DFT results

compound	space group	case	functional	result
HfTaS₂Te₂	P2/m	sheet, 1 monolayer	r2SCAN+D3(BJ)	mean NN distance 2.596 Å; distance between the outermost atomic planes 3.792 Å; lattice constant a 3.619 Å; lattice parameter b 6.311 Å
CuSn₃O₄	Pmm2	sheet, 3 monolayers	PBE+D3(BJ)	mean NN distance 2.073 Å; distance between the outermost atomic planes 11.84 Å; average layer spacing d_avg 4.712 Å
TiCo₃	-	(111) film, around 8 angstroms thick, outermost cobalt swapped out for platinum	PBEsol	mean NN distance 2.463 Å; distance between the outermost atomic planes 6.665 Å; distance from a substituted site to the nearest host atom in the film 2.543 Å
In₂O₃ (100) surface	C2/m	thickness t = 5.8 Å	PBEsol	mean NN distance 2.091 Å; film thickness t from the outermost nuclear positions 4.295 Å; shortest nearest-neighbor distance 2.037 Å
Pd (001) surface	-	thickness t = 7.7 Å	PBEsol	mean NN distance 2.715 Å; film thickness t from the outermost nuclear positions 5.728 Å; shortest nearest-neighbor distance 2.715 Å
B₃N₂As (100) surface	C2/m	thickness t = 10.8 Å	PBE	mean NN distance 1.595 Å; film thickness t from the outermost nuclear positions 9.020 Å; shortest nearest-neighbor distance 1.442 Å
TiN (001) surface	-	thickness t = 8.4 Å	PBEsol	mean NN distance 2.028 Å; film thickness t from the outermost nuclear positions 6.388 Å; shortest nearest-neighbor distance 1.957 Å
PtCuAl2	P21	(001) surface, 9.6 Å film	PBEsol	mean NN distance 2.485 Å; film thickness t from the outermost nuclear positions 7.909 Å; shortest nearest-neighbor distance 2.457 Å